Calculated properties

HSE06+D3 run on C₂₀H₁₄N₂ (#2), at 2 gigapascals finished: longest C bond length in the first coordination shell = 1.426 angstrom, volume change = -9.923 %
rVV10 run on SnV₂HfS₈ (#10), keeping the TiV₂SnS₈ lattice finished: net magnetization = 0.15 μB per atom
HSE06 run on ZrMg₂GeN₄ (#10) finished: calculated minimum vertical band gap = 1.909 eV
MACE-MPA-0 (machine-learned potential) run on Al₇CaSr₂ (#115) finished: G_Hill = 22.82 GPa, Young's modulus (Voigt–Reuss–Hill average) = 58.27 GPa, second-order elastic constant C11 = 63.70 GPa, second-order elastic constant C12 = 32.27 GPa, second-order elastic constant C13 = 30.37 GPa, second-order elastic constant C33 = 78.91 GPa